beta-silicon carbide, substitutional Cd impurity at the C site, charge state +4, free-carrier scattering neglected; r2SCAN + T-matrix and Boltzmann transport (remark: this method missed its lab check on dopants that give free carriers; the defect's scattering is probably a little low); threshold defect concentration (lowering the lattice thermal conductivity at 300 K by 10%) 6.3e+17 cm⁻³; threshold defect concentration (lowering the lattice thermal conductivity at 300 K by 50%) 3.6e+19 cm⁻³
CH2C* + O* → CHC* + OH* step on the (111) surface of Mo; rev-vdW-DF2 (remark: not checked against measurements); reaction energy (each species adsorbed separately) -0.05 eV
initially bare α-quartz SiO2(0001), closed by siloxane bridges, after adsorbing 3.5 HCl per nm², 1.44 nm² cell; r2SCAN+rVV10 (remark: a rebuilt layer, which a real surface needn't reach; from a provisional projection); mean ICOHP of the intact back bonds to Si before the modification (surface O bonded to 1 H of the added atoms) -9.07 eV; mean ICOHP of the intact back bonds to Si after the modification (surface O bonded to 1 H of the added atoms) -9.11 eV
amorphous In-Ga-Zn oxide (In:Ga:Zn = 1:2:1), O atom (bonded to 2 In and 1 Ga; 2.74 Å from the defect) at interstitial H (charge -1; as H on metal; nearest metals In at 1.8 Å, Ga at 2.2 Å, Ga at 2.7 Å, Zn at 3.1 Å and In at 3.1 Å); HSE06 on r2SCAN geometries (remark: such values missed their lab check; a learned potential made the glass; usually not the lowest form at this charge; the sign means little, as η is near 1); quadrupole coupling C_Q of ¹⁷O -4.73 MHz
a-In–Ga–Zn–O with cation ratio In:Ga:Zn = 2:1:1, Ga atom (bonded to 5 O at 1.90 to 2.02 Å), pristine structure from quench run 4; LAK on r2SCAN geometries (remark: such values missed their lab check; a learned potential made the glass); quadrupole coupling C_Q of ⁷¹Ga 11.7 MHz
HCO adsorbed at the (011) face of IrSi with Si termination (axis convention b < a < c); r2SCAN+rVV10//rev-vdW-DF2 (remark: the same calculation in rev-vdW-DF2 missed its lab check); formation energy (against CH4(g), H2O(g) and H2(g)) 1.01 eV
Cl substituting for Sc at the coincidence interface of Al3Sc(111) with Ta-terminated WC-type TaN(0001), one solute atom per 0.87 nm², matched at 1:4 surface cells, rotated by 0°, TaN strained by -1.6% and -1.6%; DFT (PBEsol) (remark: the same calculation in r2SCAN missed its lab check; an idealized interface, with no sites tried inside the TaN; the conductor would break within itself first); Rice-Wang change in the work of separation per solute atom (negative if embrittling) (solute on the Al3Sc fracture surface) -1.68 eV
AlN(0001), with NH2 on three in four of the top Al atoms and NH3 on the rest, carrying the product of N-H* + Mo(NtBu)2(NMe2)2 → N-Mo(NtBu)2(NMe2)* + HNMe2, reaction Mo(NtBu)2(NMe2)* + H2 → MoH(NtBu)(NHtBu)(NMe2)*, 1.00 nm² cell; r2SCAN+rVV10 (remark: the polar slab has an unscreened field; the precursor's own reaction is doubtful); Bader charge of the reacting Mo atom at the transition state 2.28 e; Bader charge of the reacting N atom at the transition state -1.22 e
clean Cu(111), RuO4 adsorbed on a full inhibitor layer of acetic acid (bound by AcOH → C2H3O2* + ½ H2; 6.7 per nm²), 1.48 nm² periodic slab model; r2SCAN+rVV10 (remark: not checked against measurements; the adsorbed precursor is ionized, so this holds only at about one per cell); molecular adsorption energy (negative if bound) -0.90 eV
F-terminated m-HfO2(-111) (18.3 F nm⁻²), ligand transfer F* + Hhfac → hfac* + HF, which hands hfac to a top Hf atom (originally bonded to 5 F and 3 O), in-plane supercell area: 1.31 nm2; rev-vdW-DF2//r2SCAN+rVV10 (remark: not checked against measurements; the starting site has a lower form; the surface is metastable, as it has a lower form); adsorption energy before reaction (negative if bound) -0.56 eV; reaction energy (from the separated reactants to the separated products) 0.06 eV; reaction energy (from the separated reactants to the adsorbed products, before desorption) 0.10 eV
HfBr4 crystal, molecular crystal, space group Pa-3, 8 formula units per primitive cell, hypothetical packing copied from the Ti analogue; PBE0-D4//rev-vdW-DF2 (remark: the same calculation in rev-vdW-DF2 missed its lab check on differences between like compounds; melting and decomposition are ignored; the real compound may be bridged, and far less volatile); log10 of the vapor pressure in Pa (-50 °C) -1.3; log10 of the vapor pressure in Pa (0 °C) 1.5; log10 of the vapor pressure in Pa (25 °C) 2.5; log10 of the vapor pressure in Pa (50 °C) 3.3; sublimation temperature at a vapor pressure of 1 Torr 289 K
a-In–Ga–Zn–O with cation ratio In:Ga:Zn = 5:1:3, In atom (bonded to 5 O and 1 H; to 6 O without the defect; 2.30 Å from the defect) at an O vacancy holding one H (charge +1; as H on metal; the missing O was bonded to 2 In, 1 Ga and 1 Zn; nearest metals Ga at 2.0 Å, In at 2.3 Å, In at 2.5 Å, Zn at 2.5 Å and In at 3.4 Å); HSE06 on r2SCAN geometries (remark: such values missed their lab check, which had only other elements; a learned potential made the glass; the sign means little, as η is near 1); quadrupole coupling C_Q of ¹¹⁵In -214 MHz
the gas-phase reaction MoMe6 + H2O → MoMe5(OH) + CH4; transition-state theory on r2SCAN-D4//PBE0-D3(BJ) (remark: not checked against measurements; the barrier from the reactants' complex may be much higher); log10 of the rate per molecule in s⁻¹ under 100 Pa of the co-reactant (200 °C) -2.7; log10 of the rate per molecule in s⁻¹ under 100 Pa of the co-reactant (300 °C) -1.9; log10 of the rate per molecule in s⁻¹ under 100 Pa of the co-reactant (400 °C) -1.3
O vacancy plus added H and F near the interface between amorphous HfO2 and the amorphous InGaZn4O7 beneath it, 0.2 Å deep in a-HfO2, measured from interface 1; HISS (remark: one site in one model; shallow levels aren't counted; includes a wider rearrangement of the stack); stable charge across the gap of amorphous InGaZn4O7 2 e
monoclinic HfO2(001) on amorphous SiO2, O atom (bonded to 3 Si at 1.77 to 1.81 Å; 4.0 Å from the defect's centre; 4.0 Å into the amorphous SiO2 from the interface) at an O vacancy (charge +2; 3.5 Å into the amorphous SiO2 from the interface) in a stack; PBEsol ΔSCF on HSE06 geometries (remark: atoms' shifts narrowly missed their lab check; one small model of the interface; includes a wider rearrangement of the stack; atoms move off their sites; not converged with the cell's size); core-level O 1s binding-energy shift (relative to the same atom without the defect) 2.32 eV; initial-state part of the O 1s shift (relative to the same atom without the defect) 2.60 eV
an O vacancy with added H near the interface of amorphous SiO2 on amorphous InGaZnO4 (model 2), 3.2 Å into the amorphous InGaZnO4 from interface 1; HISS (remark: one site in one model; a nearby site is lower; a lower state of another sort isn't counted; a lower structure may be missing; the passivant doesn't stay bonded at the defect; includes a wider rearrangement of the stack; an unsure charge correction; not checked against measurements); passivation reaction energy (negative if exothermic) exchanging atoms with H2 molecules (Fermi level at mid-gap of amorphous InGaZnO4) -3.49 eV
TiN(100) (clean surface), bis(cyclopentadienyl)ruthenium adsorbed on a full inhibitor layer of trimethoxy(propyl)silane (bound by Si(nPr)(OMe)3 → SiC5H13O2* + CH3O*; 1.7 per nm²), less one molecule per cell,, 1.78 nm² periodic slab model; r2SCAN+rVV10; shortest distance from the molecule's H to the surface's Ti 2.64 Å; height of the precursor's Ru above the undisturbed layer's top heavy atom 0.0 Å; net Bader charge of the adsorbed molecule -0.05 e
CCHC/Ru(10-15); rev-vdW-DF2; net Bader charge on the adsorbate -0.91 e; work function change on adsorption (one adsorbate per 1.35 nm²) 0.00 eV; highest harmonic wavenumber of the adsorbate 3045 cm-1
wurtzite-phase Al0.67Sc0.33N in which 2.08% of the anions are replaced by carbon and 2.08% by oxygen, fully relaxed, single Al32Sc16CN46O SQS; DFT (r2SCAN) (remark: the same calculation in r2SCAN+rVV10 missed its lab check); optical permittivity perpendicular to c 4.98; optical permittivity along c 5.28
a-In–Ga–Zn–O with cation ratio In:Ga:Zn = 1:3:2, In atom (neighbours O at 2.10, 2.11, 2.17, 2.17, 2.26 and 2.29 Å; nearest metal Ga at 2.93 Å; 5.03 Å from the defect) at an O vacancy holding one H (charge 0; as H on metal; the missing O was bonded to 1 In, 1 Ga and 1 Zn; nearest metals Zn at 1.8 Å, Ga at 1.8 Å, In at 2.5 Å, Ga at 3.1 Å and Zn at 3.2 Å); DFT (r2SCAN) (remark: a learned potential made the glass; this form is never the stable one in HSE06); net s spin on the atom (in its PAW sphere) 0.004 electrons; net p spin on the atom (in its PAW sphere) 0.002 electrons; net d spin on the atom (in its PAW sphere) 0.001 electrons
Ga3Ni2 (#164); TASK (remark: not checked against measurements); ballistic conductance per area (across the (0001) plane) 0.459 ×10¹⁵ S/m²; ballistic conductance per area (across the (10-10) plane) 0.601 ×10¹⁵ S/m²; ballistic conductance per area (across the (11-20) plane) 0.590 ×10¹⁵ S/m²; ballistic conductance per area (across the (10-11) plane) 0.569 ×10¹⁵ S/m²; ballistic conductance per area (mean over all planes) 0.557 ×10¹⁵ S/m²
the gas-phase silylation Sn(CH3)4 + SiH4 → Sn(SiH3)(CH3)3 + CH4; PW6B95-D3(BJ)//ωB97X-D3(BJ) (remark: not checked against measurements); activation enthalpy at 298 K (from separated reactants, singlet path) 261.7 kJ/mol
a-In–Ga–Zn–O with cation ratio In:Ga:Zn = 1:1:2, O atom (neighbours Ga at 1.84 Å (which has 4 O), Zn at 1.95 Å (4 O), Zn at 1.95 Å (4 O), Zn at 2.41 Å (4 O); 2.58 Å from the defect) at an O vacancy holding one H (charge +1; as H on metal; the missing O was bonded to 1 In and 2 Zn; nearest metals Zn at 1.8 Å, Zn at 1.9 Å, In at 2.8 Å, Zn at 2.8 Å and Zn at 3.3 Å); LAK ΔSCF on r2SCAN geometries (remark: not checked against measurements; a learned potential made the glass; without the cell's charged background, about 0.2 eV higher per unit of positive charge); core-level O 1s binding-energy shift (relative to its element's mean in the defect-free film) 0.46 eV
melt-quenched amorphous InGaZnO4 (quench rate 270 K/ps), O atom (bonded to 2 In and 1 Ga; 2.99 Å from the defect) at an O vacancy holding one H (charge +1; as H on metal; the missing O was bonded to 2 In and 1 Zn; nearest metals Zn at 1.9 Å, In at 2.1 Å, In at 2.3 Å, Ga at 3.2 Å and Ga at 3.3 Å); HSE06 on r2SCAN geometries (remark: such values missed their lab check; a learned potential made the glass); quadrupole coupling C_Q of ¹⁷O 5.47 MHz
GaN(10-10) surface with every topmost Ga capped by one NH2 and every topmost N by one H, C atom (in C6H6N; bonded to N and 2 C) of the adsorbed product of the step NH2* + aniline → NHPh* + NH3, adsorption density 1.01 nm⁻²; HSE06 ΔSCF on r2SCAN+rVV10 geometries (remark: not checked against measurements; the product may have lower forms); core-level C 1s binding-energy shift (relative to C bonded to N and 2 C in gaseous aniline) -1.72 eV
gas-phase dissociative electron attachment e⁻ + Si(NH2)(NMe2)3 → Si(NMe2)3 + NH2⁻; PBE0-D3(BJ)//ωB97X-D3(BJ) (remark: not checked against measurements); thermochemical threshold energy at 0 K 3.99 eV
bare (0001) surface of α-Al2O3, Ti atom (bonded to 4 O, and to 3 O of the surface) of intact adsorbed Ti(OiPr)4, adsorption density 0.73 nm⁻²; r2SCAN ΔSCF on r2SCAN+rVV10 geometries (remark: not checked against measurements; less sure, as electrons probably drifted into a level that the hole pulls down; less sure for a transition metal in a compound); core-level Ti 2p3/2 binding-energy shift (relative to Ti bonded to 4 O in gaseous Ti(OiPr)4) 1.12 eV; final-state (screening) part of the Ti 2p3/2 shift (relative to Ti bonded to 4 O in gaseous Ti(OiPr)4) -1.68 eV
C (carbon) (#227), F at a substitutional site, spin magnetic moments of 2 and 1 μB in charge states -1 and -2, respectively; DD-r2SCAN (remark: such values missed their lab check); vertical emission energy if radiative (electron capture at charge -1) 0.14 eV; vertical photoionization energy (electron release from charge -2) 0.40 eV; vertical emission energy if radiative (hole capture at charge -2) 5.18 eV; vertical photoionization energy (hole release from charge -1) 5.45 eV
InGaZnO4 (R3m) with W on 25% of the Zn sites (3.1×10²¹ cm⁻³), crystal with Ga and Zn in separate layers, periodic array of neutral dopants, at the undoped r2SCAN lattice, site symmetry m, no spin-orbit coupling; DFT (r2SCAN) (remark: not checked against measurements; another form is close in energy, and other methods may prefer it; its carriers are neither clearly free nor bound; the valence band edge is ill-defined); shift on doping of the fourth-lowest level into which the valence band edge splits (majority spin) -0.470 eV; spectral weight of the fourth-lowest level into which the valence band edge splits (majority spin) 28 %
Zr–Au pair (neutral atoms, isolated), lowest-energy electronic solution found, vs. two non-interacting atoms; scalar-relativistic MP2 (remark: not checked against measurements); interaction energy (2.2 Å apart) -2.142 eV
gas-phase reaction CH3CHNCH3 → CH3CHN + CH3; r2SCAN-D4//PBE0-D3(BJ); reaction enthalpy at 298 K 281.0 kJ/mol
Pt(PF3)2 adsorbed at the (011) face of PtSi with Si termination (axis convention b < a < c); RPBE//rev-vdW-DF2 (remark: the same calculation in rev-vdW-DF2 missed its lab check); formation energy (against Pt(s), HF(g), PH3(g) and H2(g)) -3.80 eV